Calculations on a neutral silicon-site vacancy (V_Si) in Y3NiGa3Si2 (P31m) (simulation box of 27 atoms) with HSE06 hybrid DFT yield a D(E) averaged from about 0.4 eV below to about 0.4 eV above E_F of 0.335 states/eV per atom.
Calculations on neutral antisite indium on the aluminum sublattice (In_Al) (site 4 of 4) in In2Al2N3Sb (Pm) (simulation box of 32 atoms) with HSEsol yield a D(E) averaged from about 0.4 eV below to about 0.4 eV above E_F of 0.102 states/eV per atom.
With r²SCAN+D3(BJ), we obtain for VSe2 (P63/mmc) a D(E) averaged from about 0.4 eV below to about 0.4 eV above E_F of 0.475 states/eV per atom, a degree of spin polarisation around E_F of 47.40 % and a maximum local spin moment of 1.219 μ_B.
With LDA (VWN), we obtain for 1T-NbTe2 (P-3m1) a D(E) averaged from about 0.4 eV below to about 0.4 eV above E_F of 0.608 states/eV per atom.
Calculations on N substituting for Ge (next to 2 Ge and 2 Si) in Sn2SiGe3 (Pmm2) (1 in 12) with r²SCAN+SOC yield a D(E) averaged from about 0.4 eV below to about 0.4 eV above E_F of 0.184 states/eV per atom.
With HSE06 hybrid DFT, we obtain for Ir2CoNiRh2Al8 (Imm2) a D(E) averaged from about 0.4 eV below to about 0.4 eV above E_F of 0.295 states/eV per atom and an enthalpy of mixing ΔH_mix from the Amm2 end members IrCoRhAl4 and IrNiRhAl4 of -0.342 meV/atom.
With DFT (PBEsol), we obtain for neutral interstitial oxygen (O_i) in Pt3Ni5GeSi3 (Pm) (simulation box of 24 atoms) a D(E) averaged from about 0.4 eV below to about 0.4 eV above E_F of 0.313 states/eV per atom.
Calculations on Fe3S (I-4) with HSE06 hybrid DFT yield a D(E) averaged from about 0.4 eV below to about 0.4 eV above E_F of 0.324 states/eV per atom, a degree of spin polarisation around E_F of -80.20 % and a maximum local spin moment of 3.026 μ_B.
Calculations on LaY2Ni4Zn2 (C2/m) with HSE12s yield a D(E) averaged from about 0.4 eV below to about 0.4 eV above E_F of 0.519 states/eV per atom.
Calculations on tin-site antimony (Sb_Sn) in Chevrel-phase Mo6SnSe8 (sublattice concentration 1/4) with mBEEF yield a D(E) averaged from about 0.4 eV below to about 0.4 eV above E_F of 0.434 states/eV per atom.
With r2SCAN meta-GGA, we obtain for a neutral Zr interstitial in ZrGaAl (Pnma) (24-atom cell) a D(E) averaged from about 0.4 eV below to about 0.4 eV above E_F of 0.415 states/eV per atom.
With HSE06 hybrid DFT, we obtain for cobalt-site iron (Fe_Co) in MgLa4Co (F-43m) (sublattice concentration 1/4) a D(E) averaged from about 0.4 eV below to about 0.4 eV above E_F of 0.806 states/eV per atom.